First-principles data

| Crystal | Space group | System | Method | DOS within ~0.4 eV of EF [states/eV per atom] |
|---|---|---|---|---|
| CoAl2 | P4/mmm, tetragonal | - | rev-vdW-DF2 | 0.451 |
| Au5Cu3Sn8 | P3m1, trigonal | neutral N at an interstitial site (N(i)), 48-atom cell | PBEsol | 0.355 |